| crystal | space group | system | lab value | theory | remark | calculated E_gap [eV] |
|---|---|---|---|---|---|---|
| TaPF | #156 | uniaxially strained by +2% along [1-100] | - | DFT (PBEsol) | - | 0.0 |
| Mg6Zn2CN | P4/mmm | -0.8% biaxial strain in the (100) plane | - | DFT (PBE) | - | 0.0 |
| GaAl5P6 | P3m1 | - | - | DFT-LDA | - | 1.4 |
| Si5C3 | #160 | under 2 GPa | - | r2SCAN meta-GGA | - | 0.0 |
| HgBi2 | P6/mmm | - | - | DFT-LDA | - | 0.0 |
| NbMo2Al6 | #21 | - | - | DFT (PBEsol) | - | 0.0 |
| LiAg3 | #194 | biaxial ε∥ = +1%, (0001) plane | - | DFT (PBE) | - | 0.0 |
| PbTiO3 | R3m | - | - | r2SCAN0 | - | 4.6 |
| cubic gallium arsenide | - | biaxial ε∥ = -2%, (110) plane | unstrained GaAs (zincblende, F-43m): band gap 1.4 eV | PBE+D3 | - | 0.4 |
| Ta2S5 | #12 | - | - | rSCAN | doubtful: the gap is so narrow that the bands may be crossed or inverted | 0.1 |
| ruthenium arsenide (RuAs) | #62 | - | - | rSCAN | - | 0.0 |
| hexagonal GeSb4Te7 | P-3m1 | +2% biaxial strain in the (0001) plane, other dimensions held | GeSb4Te7 (amorphous): optical gap 0.5 eV (film, optical transmission) | HSE06@PBE | doubtful: the step to a band edge, which was taken from another method's bands, may not hold here | 0.3 |
| Ge3Si | #164 | - | - | PBE0 | - | 1.5 |
| Zr3Al3C5 | #194 | (0001) biaxial strain, ε∥ = +2%, ε⊥ = 0 | unstrained Zr3Al3C5 (P63/mmc): band gap 0 eV (metallic, no gap) | r2SCAN meta-GGA | - | 0.0 |
| B1 zinc oxide | - | - | ZnO (hexagonal, P63mc): band gap 3.3 eV | revTPSS | - | 0.8 |
| Pb3S2Se | #139 | biaxial ε∥ = +2.4%, (001) plane | - | GLLB-SC | - | 1.3 |